Calculations on a Ga atom (with a share of the trapped electrons; neighbours O at 1.96, 1.97, 1.98 and 2.17 Å; nearest metal Ga at 2.52 Å; 1.72 Å from the defect) at an O vacancy (charge 0; the missing O was bonded to 3 Ga; nearest metals Ga at 1.3 Å, Ga at 1.7 Å, Ga at 2.4 Å, Ga at 3.3 Å and Ga at 3.7 Å) in amorphous Ga2O3 (a-Ga2O3) with LAK ΔSCF on r2SCAN geometries (remark: not checked against measurements; a learned potential made the glass) yield a Ga 2p core-level shift (CLS) from the mean Ga binding energy in the pristine film of -0.37 eV.

With LAK ΔSCF on r2SCAN geometries, we obtain for a Ga atom (neighbours O at 1.95, 1.99 and 2.02 Å; H at 1.56 and 1.85 Å; nearest metal Ga at 2.94 Å; 1.56 Å from the defect) at an O vacancy holding two H (charge 0; as two H on metals; the missing O was bonded to 1 Ga and 2 Zn; nearest metals Ga at 1.8 Å, Zn at 2.0 Å, Zn at 2.8 Å, In at 2.9 Å and Ga at 3.7 Å) in low-density amorphous InGaZnO4 (4.75 g/cm³) (remark: not checked against measurements; a learned potential made the glass) a Ga 2p core-level shift (CLS) from the mean Ga binding energy in the pristine film of -0.01 eV.